Computed values

According to G0W0 from r²SCAN (with r²SCAN's spin-orbit coupling added), wurtzite InAs has a calculated spin-orbit-corrected G0W0 minimum direct gap of 0.52 eV and a calculated G0W0+SOC direct–fundamental gap difference of 0.00 eV.
At the G0W0 from r²SCAN (with r²SCAN's spin-orbit coupling added) level, HfMo2O8 (space group P-3m1, No. 164) shows a calculated spin-orbit-corrected G0W0 minimum direct gap of 5.59 eV and a calculated G0W0+SOC direct–fundamental gap difference of 0.06 eV.
At the G0W0 from r²SCAN (with r²SCAN's spin-orbit coupling added) level, Rb2ZrTe3 (space group P21/c) shows a calculated spin-orbit-corrected G0W0 minimum direct gap of 0.93 eV and a calculated G0W0+SOC direct–fundamental gap difference of 0.00 eV.
According to G0W0 from r²SCAN (with r²SCAN's spin-orbit coupling added), ordered CdSn0.5Ge0.5P2 (space group I-4, No. 82) has a calculated spin-orbit-corrected G0W0 minimum direct gap of 1.36 eV and a calculated G0W0+SOC direct–fundamental gap difference of 0.00 eV.